crystal, symmetry, method, result
MoNb₄N₅, P6̄m2, DFT-PBEsol, elastic stiffness c33 790.8 GPa; elastic stiffness c44 205.8 GPa; isotropic Poisson ratio (VRH) 0.232; polycrystalline longitudinal sound velocity 8.730 km s⁻¹; isotropic aggregate V_S 5.156 km s⁻¹; Θ_D (elastic) 776.6 K
MgCuPdAu, Pmmm, rMS-RPBEl, density of states within about 0.2 eV of the Fermi energy 0.202 states/eV per atom; mean Fermi velocity ⟨v_F⟩ 8.243 10⁵ m/s